Q: What does r2SCAN + T-matrix and Boltzmann transport give for substitutional Pt in diamond (C) (net charge: +1, unpaired electrons: 1, free-carrier scattering omitted) (remark: this method missed its lab check on dopants that give free carriers; leaves out scattering by the defect's spin or reorientation; rough, as its electronic state depends on the k-points; the force constants are rough)?
A: The lattice thermal conductivity at 300 K (1e17 defects/cm³) is 2300 W/(m K), the lattice thermal conductivity at 300 K (1e18 defects/cm³) is 2070 W/(m K), the lattice thermal conductivity at 300 K (1e19 defects/cm³) is 1260 W/(m K) and the lattice thermal conductivity at 300 K (1e20 defects/cm³) is 352 W/(m K).

Q: What does PBEsol (partly with r2SCAN force constants) + T-matrix and Boltzmann transport give for Be on the Si site in zinc-blende GeSi (ordered host, defect in charge state -2, excluding free-carrier scattering) (remark: the same calculation in r2SCAN missed its lab check on dopants that give free carriers; the change in the bonds probably reaches beyond the atoms calculated; the real, disordered material conducts heat much less well)?
A: The lattice thermal conductivity at 300 K (1e17 defects/cm³) is 109 W/(m K), the lattice thermal conductivity at 300 K (1e18 defects/cm³) is 108 W/(m K), the lattice thermal conductivity at 300 K (1e19 defects/cm³) is 105 W/(m K), the lattice thermal conductivity at 300 K (1e20 defects/cm³) is 83.1 W/(m K) and the lattice thermal conductivity at 300 K (1e21 defects/cm³) is 38.2 W/(m K).

Q: What does r2SCAN + T-matrix and Boltzmann transport give for W in an interstitial position in 4H-SiC (4H polytype, neutral charge state, defect concentration 1 × 10²⁰ cm⁻³, directionally averaged) (remark: this method missed its lab check)?
A: The lattice thermal conductivity at 300 K (free paths limited by boundaries to 20 nm) is 19.3 W/(m K), the lattice thermal conductivity at 300 K (free paths limited by boundaries to 100 nm) is 33.1 W/(m K) and the lattice thermal conductivity at 300 K (free paths limited by boundaries to 1000 nm) is 48.0 W/(m K).

Task: estimate the PBEsol (partly with r2SCAN force constants) + T-matrix and Boltzmann transport result for the O vacancy in GaInZnO4 (space group R3m) (ordered structure, O site coordinated by 1 Zn and 3 In, neutral charge state, defect concentration 1×10²⁰ cm⁻³, directionally averaged) (remark: the same calculation in r2SCAN missed its lab check; the real, disordered material conducts heat much less well; a lower structure may have been missed; this charge state may not be the stable one).
Answer: lattice thermal conductivity at 300 K (free paths limited by boundaries to 20 nm) 4.70 W/(m K), lattice thermal conductivity at 300 K (free paths limited by boundaries to 100 nm) 7.20 W/(m K) and lattice thermal conductivity at 300 K (free paths limited by boundaries to 1000 nm) 10.6 W/(m K)

Q: What does r2SCAN + T-matrix and Boltzmann transport give for Sn on Mg's site in MgO (space group Fm-3m) (neutral) (remark: this method missed its lab check)?
A: The lattice thermal conductivity at 300 K (1e17 defects/cm³) is 53.7 W/(m K), the lattice thermal conductivity at 300 K (1e18 defects/cm³) is 53.4 W/(m K), the lattice thermal conductivity at 300 K (1e19 defects/cm³) is 50.2 W/(m K), the lattice thermal conductivity at 300 K (1e20 defects/cm³) is 36.0 W/(m K) and the lattice thermal conductivity at 300 K (1e21 defects/cm³) is 14.5 W/(m K).

Task: estimate the HSE06 (partly with r2SCAN force constants) + T-matrix and Boltzmann transport result for substitutional Bi in Si (+1 charge state, excluding phonon scattering by free carriers) (remark: the same calculation in r2SCAN missed its lab check on dopants that give free carriers; from a small supercell, whose images affect the defect strongly).
Answer: lattice thermal conductivity at 300 K (1e17 defects/cm³) 171 W/(m K), lattice thermal conductivity at 300 K (1e18 defects/cm³) 159 W/(m K), lattice thermal conductivity at 300 K (1e19 defects/cm³) 125 W/(m K) and lattice thermal conductivity at 300 K (1e20 defects/cm³) 61.0 W/(m K)

Task: estimate the r2SCAN + T-matrix and Boltzmann transport result for Be on the Al site in AlAs (charge -1, defect conc. 1E20 cm-3, w/o free-carrier scattering) (remark: this method missed its lab check on dopants that give free carriers; the defect's scattering is probably a little low).
Answer: lattice thermal conductivity at 300 K (with only the defect's force-constant change) 87.7 W/(m K)

Task: estimate the PBEsol (partly with r2SCAN force constants) + T-matrix and Boltzmann transport result for Rh on the In site in cubic In2O3 (In(S6) site, charge q = 0, n_def = 1e20 cm⁻³) (remark: the same calculation in r2SCAN missed its lab check).
Answer: lattice thermal conductivity at 300 K (free paths limited by boundaries to 20 nm) 3.48 W/(m K), lattice thermal conductivity at 300 K (free paths limited by boundaries to 100 nm) 5.84 W/(m K) and lattice thermal conductivity at 300 K (free paths limited by boundaries to 1000 nm) 9.83 W/(m K)

Q: What does r2SCAN + T-matrix and Boltzmann transport give for interstitial Cu in α-Al2O3 (space group R-3c) (charge +1, no free-carrier scattering, 1e20 defects/cm³) (remark: this method missed its lab check on dopants that give free carriers; the defect's scattering is probably a little low; rough, as an atom is too loosely held to be harmonic)?
A: The lattice thermal conductivity at 300 K (perpendicular to c) is 29.6 W/(m K) and the lattice thermal conductivity at 300 K (along c) is 30.8 W/(m K).

Q: What does PBEsol (partly with r2SCAN force constants) + T-matrix and Boltzmann transport give for Ti on the Ga site in monoclinic Ga2O3 (octahedrally coordinated Ga site, q = +1, defect density 1e20 cm⁻³, without phonon-carrier scattering, orientation-averaged) (remark: the same calculation in r2SCAN missed its lab check on dopants that give free carriers; the change in the bonds probably reaches beyond the atoms calculated)?
A: The lattice thermal conductivity at 300 K (with only the defect's mass change) is 16.8 W/(m K).

Q: What does r2SCAN + T-matrix and Boltzmann transport give for Zn on the Be site in bromellite (BeO) (-2 charge state, 1 × 10²⁰ defects per cm³, excluding scattering by free carriers, isotropic average) (remark: this method missed its lab check on dopants that give free carriers)?
A: The lattice thermal conductivity at 300 K (with only the defect's mass change) is 192 W/(m K).

Task: estimate the r2SCAN + T-matrix and Boltzmann transport result for P on the N site in AlN (1×10²⁰ defects per cm³ in the +1 charge state, 1 unpaired spin each, without phonon-carrier scattering, isotropic average) (remark: this method missed its lab check on dopants that give free carriers; the defect's scattering is probably a little low; leaves out scattering by the defect's spin or reorientation).
Answer: lattice thermal conductivity at 300 K (with only the defect's force-constant change) 118 W/(m K)

Q: What does PBEsol (partly with r2SCAN force constants) + T-matrix and Boltzmann transport give for N on the O site in rutile SnO2 (charge state 0, 1 unpaired electron, defect density 1e20 cm⁻³, isotropic average) (remark: the same calculation in r2SCAN missed its lab check; leaves out scattering by the defect's spin or reorientation)?
A: The lattice thermal conductivity at 300 K (with only the defect's mass change) is 38.3 W/(m K) and the lattice thermal conductivity at 300 K (with only the defect's force-constant change) is 36.7 W/(m K).

Task: estimate the r2SCAN + T-matrix and Boltzmann transport result for Na on Zn's site in wurtzite ZnO (space group P63mc) (charge -1, no free-carrier scattering, 1e20 defects/cm³, averaged over directions) (remark: this method missed its lab check on dopants that give free carriers).
Answer: lattice thermal conductivity at 300 K (with only the defect's mass change) 43.9 W/(m K)

Q: What does PBEsol (partly with r2SCAN force constants) + T-matrix and Boltzmann transport give for Ag on the Ga site in GaAs (charge -2, defect conc. 1E20 cm-3, w/o free-carrier scattering) (remark: the same calculation in r2SCAN missed its lab check on dopants that give free carriers; the defect's scattering is probably a little low)?
A: The lattice thermal conductivity at 300 K (free paths limited by boundaries to 20 nm) is 4.77 W/(m K), the lattice thermal conductivity at 300 K (free paths limited by boundaries to 100 nm) is 8.89 W/(m K) and the lattice thermal conductivity at 300 K (free paths limited by boundaries to 1000 nm) is 14.8 W/(m K).

Q: What does PBEsol (partly with r2SCAN force constants) + T-matrix and Boltzmann transport give for S on the O site in baddeleyite-type HfO2 (neutral defect at a three-coordinate O site, S displaced from the site on relaxation, isotropic average) (remark: the same calculation in r2SCAN missed its lab check; the host's anharmonic force constants fit less well than usual)?
A: The lattice thermal conductivity at 300 K (1e17 defects/cm³) is 13.1 W/(m K), the lattice thermal conductivity at 300 K (1e18 defects/cm³) is 13.1 W/(m K), the lattice thermal conductivity at 300 K (1e19 defects/cm³) is 12.9 W/(m K), the lattice thermal conductivity at 300 K (1e20 defects/cm³) is 11.2 W/(m K) and the lattice thermal conductivity at 300 K (1e21 defects/cm³) is 6.59 W/(m K).